{"formula": "dissociative electron capture by gaseous W(PF3)4 to form the W(PF3)3⁻ anion and neutral PF3", "xc": "B2GP-PLYP-D3(BJ)//ωB97X-D3(BJ)", "remark": "not checked against measurements", "thermochemical threshold E_th(0 K) [eV]": -0.35}
{"formula": "zinc blende AsGa", "sg": "F-43m", "case": "complex formed by an As antisite on the Ga site and substitutional O on the As site (As_Ga–O_As), charge 0, spin 1/2, about C3v symmetry, nucleus: As with 3 As at 2.49 Å, part of the defect and with the most spin", "xc": "HSE06", "remark": "this charge is never the stable one; the cell is far too small for this state; the isotropic part lacks core polarization; in a test radical the isotropic part was over 25% off the all-electron value", "⁷⁵As principal hyperfine coupling constant of smallest magnitude [MHz]": 674, "principal HFCC A(⁷⁵As), intermediate in magnitude [MHz]": 674, "arsenic-75 hyperfine tensor eigenvalue with the largest absolute value [MHz]": 727}